Computed values

- SrPb4Se2S3 (space group Immm): LDA harmonic average of the effective mass of holes over crystal directions 0.146 m₀, ΔH$_{mix}$ relative to SrPb$_{4}$Se$_{5}$ (Immm) and SrPb$_{4}$S$_{5}$ (Immm) 15.53 meV/atom
- AgBaSeF (space group P4/nmm, #129), uniaxial strain ∥ [100]: +3%: HSE06 mean atomic volume 22.9 Å^3/atom
- InZr$_{2}$N (space group P6$_{3}$/mmc, #194), uniaxial strain ∥ [0001]: +1.5%: PET-OMat-S (machine-learned potential) (remark: without LO-TO splitting) highest optical phonon frequency at Γ 502 cm^-1
- Heusler AlCo$_{2}$Nb, +0.8% (001) biaxial strain: PBEsol frequency of the lowest Γ-point optical mode (negative values denote imaginary frequencies) 206.5 cm^-1
- VCr$_{3}$CN (space group Imm2, #44): r²SCAN ρ$_{calc}$ 6.541 g/cm^3, average nearest-neighbor distance 1.900 Å, length of lattice vector a 3.914 Å, cell parameter along the b axis 3.982 Å, cell length c 7.588 Å, average distance from the Cr site to its 3 nearest neighbors 1.946 Å
- Ni$_{2}$ZrMg (space group P4/mmm, #123): PBEsol computed band gap 0.00 eV
- Mo2Si2C (space group P63/mmc): r2SCAN+rVV10+SOC mean atomic volume 13.9 Å^3/atom
- SnIrTe$_{4}$ (space group C2/m, #12), uniaxial strain ∥ [001]: +4.5%: HSE06 computed band gap 0.00 eV
- Cu$_{2}$YMg (space group P6$_{3}$/mmc, #194): r²SCAN single-crystal elastic constant C33 115.7 GPa, single-crystal elastic constant C44 34.65 GPa, ν$_{VRH}$ 0.321, polycrystalline longitudinal elastic wave velocity v$_{l}$ 4.683 km s⁻¹, polycrystalline transverse sound velocity 2.405 km s⁻¹, Debye characteristic temperature from elastic data 303.2 K
- InTlCs$_{2}$Te$_{2}$ (space group Pm, #6), m/n superlattice, m = 1, n = 1: AM05 (remark: doubtful: it includes the strain energy of another functional's geometry) enthalpy of formation -0.59 eV/atom
- HfAu2In (space group P4/mmm): r2SCAN-L electronic DOS in a window of about ±0.2 eV centered on the Fermi energy 0.653 states/eV per atom, average band velocity magnitude at E$_{F}$ 4.973 10⁵ m/s
- InAgPdPt (space group Pmmm, #47): r²SCAN frequency of the lowest Γ-point optical mode (negative values denote imaginary frequencies) 90.65 cm^-1
- NiCuAg$_{8}$ (space group Cmmm, #65), +1.5% (001) biaxial strain: r²SCAN length of lattice vector a 4.108 Å, cell parameter along the b axis 19.87 Å, cell length c 3.947 Å, ρ$_{calc}$ 10.15 g/cm^3, average nearest-neighbor distance 2.730 Å, minimum first-shell coordination distance d$_{min}$ of Cu 2.651 Å
- In$_{2}$Ba$_{2}$O$_{5}$ (space group P2$_{1}$/c, #14), using the Ba$_{2}$Bi$_{2}$O$_{5}$ cell parameters: r²SCAN (remark: without LO-TO splitting) highest optical phonon frequency at Γ 647 cm^-1
- Al$_{6}$Pt$_{4}$RhNi (space group I4/mmm, #139): PBEsol (remark: without LO-TO splitting) highest optical phonon frequency at Γ 336 cm^-1
- Ta4Si3Ge (space group C2/m): PET-MAD-S 1.6 (machine-learned potential) compression modulus 155 GPa